MACE-MPA-0 (machine-learned potential) predicts that tetragonal Co4EuAs3 (P4/mmm) has a K0 of 98 GPa.